First-principles data

H-covered Ge(001)-2×1, reaction SnCl2(g) + H* → SnHCl2* (insertion in a surface bond) at a surface Ge atom, lateral cell area of 2.56 nm² / transition-state theory on rev-vdW-DF2//r²SCAN+rVV10 (remark: not checked against measurements; a lower path may exist) / log10 of the rate in s⁻¹ per unoccupied site for gas-phase reactant at 1 Torr crossing the barrier at 300 °C -5.3 / log10 of the rate in s⁻¹ per unoccupied site for gas-phase reactant at 1 Torr crossing the barrier at 400 °C -4.3 / log10 of the rate in s⁻¹ per unoccupied site for gas-phase reactant at 1 Torr crossing the barrier at 500 °C -3.5 / log10 of the rate constant in s⁻¹ from the adsorbed state at 300 °C 1.1 / log10 of the rate constant in s⁻¹ from the adsorbed state at 400 °C 2.8 / log10 of the rate constant in s⁻¹ from the adsorbed state at 500 °C 4.2
α-cristobalite SiO2(101) with 4.9 single silanols per nm², reaction Si-O-H* + AlMe3 → Si-O-AlMe2* + CH4 (next cycle's ligand exchange; following O-H* + SiCl4 → O-SiCl3* + HCl and then O-SiCl3* + H2O → O-SiCl2(OH)* + HCl and then O-SiCl2(OH)* + H2O → O-SiCl(OH)2* + HCl and then O-SiCl(OH)2* + H2O → O-Si(OH)3* + HCl; the grafted Si is bonded to one O of the surface), 1.63 nm² cell / transition-state theory on HSE06-D3(BJ)//r²SCAN+rVV10 with a ωB97M-V cluster correction (remark: r2SCAN+rVV10 missed its lab check on barriers) / log10 of the gas-surface reaction rate per available site (s⁻¹) at a reactant partial pressure of 1 Torr and 400 °C 4.5 / log10 of the rate constant (s⁻¹) for reaction from the adsorbed state at 100 °C 5.8 / log10 of the rate constant (s⁻¹) for reaction from the adsorbed state at 200 °C 7.4 / log10 of the rate constant (s⁻¹) for reaction from the adsorbed state at 300 °C 8.4 / log10 of the rate constant (s⁻¹) for reaction from the adsorbed state at 400 °C 9.1
Si(100)-(2×1), with one NH2 and one H on each dimer, and every NH2 on the same side of the row, etch step (*Si)2(*SiH)Si(NH2) + HCl(g) → (*Si)2SiCl(NH2) + *SiH2 (HCl breaking the Si-Si dimer bond), 1.18 nm² cell / transition-state theory on HSE06-D3(BJ)//r²SCAN+rVV10 with a ωB97M-V cluster correction (remark: r2SCAN+rVV10 missed its lab check on barriers; a higher saddle may lie on the way) / log10 of the forward rate per vacant site (s⁻¹) from the gas at a reactant partial pressure of 1 Torr and 250 °C -4.5 / log10 of the forward rate per vacant site (s⁻¹) from the gas at a reactant partial pressure of 1 Torr and 600 °C -1.4